- Ge2TeS (#14), point defect H_i: the study of a defect (r²SCAN+rVV10, against HSE06's band edges) defect's formation energy in mid-gap, under the growth that favours it 1.35 eV